Computed values

Within r2SCAN meta-GGA, Ba2ZnS3 (Pnma, #62) is found to have a lattice thermal conductivity along the a axis at 300 K from the Boltzmann transport equation with r2SCAN of 1.86 W/m·K, a component of the lattice thermal conductivity tensor along b at 300 K (DFT-r2SCAN, BTE) of 2.14 W/m·K, a r2SCAN BTE lattice thermal conductivity along c at 300 K of 1.55 W/m·K, a thermal-conductivity-weighted median phonon mean free path at 300 K from r2SCAN BTE calculations of 28.7 nm, an average lattice thermal conductivity κ_L at 300 K without isotope scattering (Boltzmann transport equation, r2SCAN) of 1.86 W/m·K and a Γ_4ph/Γ_total of heat-carrying phonons at 300 K (r2SCAN, BTE) of 4.0 %.
The (0001) surface of NiNb3S6 (P6322) was studied in r2SCAN meta-GGA, where its work function φ equals 4.95 eV.
Within r2SCAN+U, K2CuF4 (Cmce, #64) is found to have an E_form of -2.58 eV atom⁻¹.
Within r2SCAN, from the Fermi surface, Ti2MoIr (Fm-3m) is found to have a mean plasma frequency of 5.64 eV.
Within ensemble Monte Carlo (on r2SCAN's valleys corrected by HSE06), CuPt-type In0.5Ga0.5P is found to have an average electron transit velocity for the first 50 nm traveled in a 100 kV/cm field of 4.12 10⁷ cm/s and an electron drift velocity v_d at E = 100 kV/cm of 1.11 10⁷ cm/s.
RbAlS3 (Cc, #9) was studied in r2SCAN meta-GGA, where its CB to CB+1 separation ΔE at the CBM k-point equals 0.31 eV, its closest approach in energy of the top valence band to the next lower band around the VBM equals 0.25 eV, its smallest principal effective mass of holes equals 1.83 m₀, its m_h* along the heaviest direction equals 3.05 m₀, its energy separation between the VBM and the opposite-spin valence band edge equals 0.00 eV and its separation ΔE between the top valence band and the next lower band at the hole band edge equals 0.43 eV.
β-HfMo2O8 (C2/c) was studied in HSE06 hybrid DFT, where its computed band-gap energy equals 4.37 eV.
Within r2SCAN+rVV10, Ti3Cu2O (P4_132, #213) is found to have a compression modulus of 169 GPa.
YMo2SbO9 (C2/c, #15) was studied in an optimally tuned hybrid with spin-orbit coupling, where its computed band-gap energy equals 4.94 eV.
Within r2SCAN+rVV10, the (101) facet of Al2SeS2 (I4_1md, #109) (remark: may be polar) is found to have a specific surface energy of 0.73 J m⁻².
Within r2SCAN meta-GGA, BaSrAuN (Cmcm) is found to have a shear modulus of 19 GPa and an elastic modulus of 50 GPa.
Within r2SCAN's bands fitted to HSE06's (with spin-orbit coupling), Cu2GaBS4 (I-4, #82) (temperature: 600, bands: hse06, carriers: holes, doping: 19) is found to have a SOC-included HSE06 gap of the input bands of 3.05 eV.